First-principles data

* orthorhombic Ti2V2Mo6ZnGe3C8 (space group No. 39), (100) surface plane: r²SCAN fluorine adsorption energy calculated with the r²SCAN functional -0.50 eV
* Cu3O4 (space group P-1): r²SCAN (remark: the magnetic order is undecided) magnetization M 0.14 μB per atom
* orthorhombic BaPd2Sn intermetallic (space group No. 62), (101) surface plane: r²SCAN surface energy per unit area 0.67 J/m2
* orthorhombic barium bismuth indium sulfide (Ba2BiInS5) (space group No. 36), (010) surface plane: r2SCAN+rVV10 valence band maximum below the vacuum level 5.78 eV